Calculated properties

bare RuAl(110) following oxygen adsorption, 23.9 × 10¹⁴ cm⁻² O added, removal of one surface atom as Ru(g), in-plane supercell area: 1.00 nm2 / RPBE//r²SCAN+rVV10 (remark: not checked against measurements; a rebuilt layer, which a real surface needn't reach; an upper bound; r2SCAN+rVV10's magnetism here may be an artefact) / ΔE_removal at the most favorable site found, with any ligands drawn from the surface: 6.92 eV
H_ad on free-standing ML 2H-WS₂ / r²SCAN+rVV10 (remark: such values missed their lab check) / (1−/0) CTL above the VBM: 1.88 eV / (1−/0) CTL below the CBM: 0.10 eV / ε(0/-1) vs. vacuum: -4.08 eV
*IrF₄ → *IrF₃ + *F on the Al/Ir-terminated IrAl(110) facet / harmonic transition-state theory on r²SCAN+rVV10//rev-vdW-DF2 (remark: the same calculation in rev-vdW-DF2 missed its lab check on barriers; the saddle has no imaginary mode on a rigid slab; further bonds break past the saddle) / decadic logarithm of the forward rate coefficient in s⁻¹ at 200 °C: 6.7 / decadic logarithm of the forward rate coefficient in s⁻¹ at 300 °C: 8.0 / decadic logarithm of the forward rate coefficient in s⁻¹ at 400 °C: 9.0 / log10 of the reverse rate constant in s⁻¹ at 300 °C, per site at unit coverages: 5.6
amorphous HfO₂ surface with OH at an areal density of 6.7 nm⁻², O atom (bonded to H and C; donating an H bond to O) of intact adsorbed tBuCOOH, θ = 0.84 nm⁻² / PBEsol ΔSCF on r²SCAN+rVV10 geometries (remark: its lab check passed, but had no case like this; one small patch, and a learned potential made the glass; at best metastable, as a reacted form is lower) / O 1s XPS peak position on a binding-energy scale zeroed at the adsorbate-free surface's vacuum level and calibrated with one measured line: 538.02 eV / oxygen 1s core-electron binding energy shift (ΔCEBE) from the same level in the substrate: 3.51 eV